| Crystal | Symmetry | Case | Method | Result |
|---|---|---|---|---|
| ZnGaPO | P2 | - | r2SCAN+rVV10 | net spin moment 0.00 μB/atom |
| AcAgOSe | #129 | - | r2SCAN meta-GGA | computed band-gap energy 1.47 eV |
| LaFeSiH | P4/nmm | dilute Co solute | r2SCAN meta-GGA | ΔH_sol(Co on Fe site) -0.34 eV; solution energy of Co on the Fe site at saturation 0.12 eV; misfit volume of substitutional cobalt on the iron sublattice -3.2 Å3 |
| CuFeVO5 | #15 | - | r2SCAN meta-GGA | incompressibility 112 GPa |
| CoHf2O5 | #36 | - | r2SCAN+U | net spin moment 0.00 μB/atom |
| FeCr3Te6 | #163 | - | r2SCAN meta-GGA | incompressibility 45 GPa |
| BaGe2(01-11) surface | #164 | - | r2SCAN meta-GGA | workfunction 3.36 eV |
| Sn3As4 | P-3m1 | - | r2SCAN+rVV10 | crystal density 5.62 g/cc; cohesive energy E_c 3.23 eV per atom; electronic DOS g(E_F) 0.017 per eV per atom |
| Th2TeS | #194 | - | the RPA on the bulk modulus (on r2SCAN's orbitals) | RPA bulk modulus 94 GPa |
| NiPdCl4(11-1) surface | #10 | - | r2SCAN+U | specific surface energy 0.22 J m⁻² |
| Sb4As2Te3 | P-6m2 | - | r2SCAN+rVV10 | mean atomic volume 31.9 Å³ per atom |
| CoSnF7 | #131 | - | r2SCAN+U+rVV10 | crystal density 3.61 g/cc; E_compound − E_competing phases 107 meV atom⁻¹ |